[DD-r²SCAN] monoclinic gallia, C interstitial (C_i), net spin 0 μB at charge +2 and 1 μB at charge +1 (remark: one charge is never the lowest (negative U); such values missed their lab check): Franck–Condon shift d_FC in charge state +2, from the geometry of charge state +1 = 1.55 eV, S_HR in charge state +2, from the geometry of charge state +1 = 33, effective harmonic phonon energy of the q = +2 potential energy curve in the +2/+1 configuration coordinate diagram = 43 meV, effective harmonic phonon energy of the q = +1 potential energy curve in the +2/+1 configuration coordinate diagram = 44 meV
[ωB97M-V//ωB97X-D3(BJ)] gaseous YCl3, name: yttrium trichloride: Cl(3p) character of the hole left by vertical ionisation = 100 %, root-mean-square (RMS) radius of the orbital from which the electron is removed in vertical ionization = 2.6 angstrom
[scalar-relativistic r²SCAN] system of two uncharged He atoms in free space, lowest electronic state found, the interaction energy over the bare nuclei's repulsion (remark: this method missed its lab check on noble gases' repulsion below 80 eV): screening function at an interatomic distance of 0.25 Å = 0.383, screening function at an interatomic distance of 0.3 Å = 0.340, screening function at an interatomic distance of 0.35 Å = 0.309, screening function at an interatomic distance of 0.4 Å = 0.282, screening function at an interatomic distance of 0.45 Å = 0.257, screening function at an interatomic distance of 0.5 Å = 0.235
[rev-vdW-DF2] PH2 adsorbed on the Ir (111) facet: minimum bond length from adsorbed-species phosphorus to surface iridium = 2.28 angstrom, d(P–H) in the adsorbate = 1.42 angstrom